{"compound": "4H-SiC", "space_group": "P63mc", "system": "P on Si's site next to interstitial F, 4H polytype, charge +1, spin 1/2, on the quasi-cubic site of Si, about C1 symmetry, nucleus: Si with 4 C at 1.83 to 1.88 Å, 1.83 Å from the atom with the most spin", "method": "r2SCAN on HSE06 geometries", "remark": "this charge is never the stable one; the isotropic part lacks core polarization", "isotropic HFCC of ²⁹Si [MHz]": 32.8, "²⁹Si dipolar hyperfine coupling T (A∥ = a_iso + 2T) [MHz]": 0.54}